First-principles data

Within DFT (r2SCAN), Ir2As3Te [P21] is found to have a calculated density of 10.84 g/cc, an energy relative to competing phases of 113 meV/atom, a cohesive energy (E_coh) of 4.60 eV atom⁻¹ and a total density of states (TDOS) at EF of 0.45 per eV per atom.
Within DFT (r2SCAN), Y8H [P3m1] (no spin) is found to have a V/N of 30.1 Å³/atom.
A (001) slab of Mn35Sb2O40 [P-1] (on: cation) was studied in r²SCAN+U (remark: with the H2O split), where its E_ads (H2O, metal/metalloid ion site) equals -0.79 eV and its CO adsorption energy minus H2O adsorption energy on a metal/metalloid cation equals 0.47 eV.
Ti4Ir2C3 [P-3m1] was studied in DFT (r2SCAN), where its bulk modulus B0 equals 250 GPa.
Rb2GdYO4 [P2/m] was studied in hybrid DFT (HSE06), where its computed energy gap equals 4.92 eV.
Within r²SCAN+rVV10, Mg29In2Te32 [P-42m] is found to have a shear elastic modulus of 13 GPa and a modulus of elasticity in tension of 34 GPa.
Within r²SCAN+rVV10, a (10-2) slab of LaSb3S6 [P2_1/m] is found to have an E_surf of 0.30 J/m2.
Within HSE06+D3, Sm2Mg2NiCuBi4 [Pmm2] is found to have a formation energy per atom of -0.61 eV atom⁻¹.
Within r²SCAN+D4, Ga8Si48Te7 [R3m] is found to have a net magnetic moment μ of 0.00 μB per atom.
Within hybrid DFT (HSE06), Rb4(SO4)Te [Pmc21] is found to have a computed smallest direct gap of 3.14 eV, a calculated density of 3.58 g/cc and an energy relative to competing phases of 16 meV/atom.
A (100) slab of BiSb3O4(AsO4)4 [P1] was studied in r²SCAN+rVV10, where its semi-local DFT ionization potential (IP) equals 8.56 eV and its E_vac − E_CBM (semilocal DFT) equals 6.39 eV.
Ba8As2Se5 [I4/mmm] was studied in r²SCAN+rVV10, where its bulk modulus B0 equals 33 GPa.
Within DFT (r2SCAN), the (112) surface of NiPd2Si3 [Pnma] (no spin) is found to have a work function of 4.61 eV.
Within r²SCAN+rVV10, Cs3Ga2AlTe6 [I4/mcm] is found to have a weighted surface energy γ̄ (Wulff shape) of 0.29 J/m2, a largest {hkl} Wulff area fraction of 43 %, a flatness of the Wulff polyhedron of 1, an elongation of the equilibrium crystal shape of 1.31, a degree of sphericity of the equilibrium crystal habit of 0.95 and an E_form (5 nm NP) of -0.818 eV atom⁻¹.
La3Cr2N6 [I4/mmm] (compare: mixture) was studied in LDA against the same mixture relaxed again, where its LDA energy relative to the mixture of competing phases equals -8 meV/atom.
Ba6Ca4V6O25 [P-3] was studied in DFT (r2SCAN), where its calculated density equals 4.35 g/cc, its energy relative to competing phases equals 37 meV/atom and its cohesive energy (E_coh) equals 6.02 eV atom⁻¹.
Ca2YAgAsBr5 [R-3m] was studied in r²SCAN+rVV10, where its V/N equals 29.5 Å³/atom.
Within DFT (r2SCAN), Mg2RuH6 [Fm-3m] is found to have a bulk modulus B0 of 81 GPa.
chalcopyrite ZnSnAs2 [I-42d] was studied in DFT (r2SCAN), where its formation energy per atom equals -0.26 eV atom⁻¹. In experiments on ZnSnAs2 (I-42d), the formation enthalpy is -58.6 kJ/mol.
Within r²SCAN+U, Ni3SiO5 [C2/m] is found to have a net magnetic moment μ of 0.00 μB per atom.
Ti4MoC5 [R-3m] was studied in DFT (r2SCAN), where its bulk modulus B0 equals 282 GPa.
A (001) slab of AgHf2Te2 [I4/mmm] was studied in r²SCAN+D4, where its E_surf equals 0.18 J/m2.
Within DFT (r2SCAN), CoIrPd8 [Cmmm] is found to have a bulk modulus B0 of 196 GPa.
Within hybrid DFT (HSE06), MgGaAlO4 [Imma] is found to have a computed energy gap of 5.29 eV.